Calculated properties

Within DFT (LDA), a Mg3Zr4(001) slab in I4/mmm (film 16.9 angstroms in thickness) is found to have a computed E_g of 0.00 eV. Within r²SCAN+D3(BJ), a MgZn2S2Se(100) slab in Imm2 (film 5.8 angstroms in thickness) is found to have a computed E_g of 2.81 eV. Within HSE06+D3(BJ), a sheet of TaW4S8Se2 in Cm (1-layer-thick film) is found to have a computed E_g of 0.00 eV. Within mTASK, CaF2-type UN2 is found to have a computed E_g of 1.07 eV.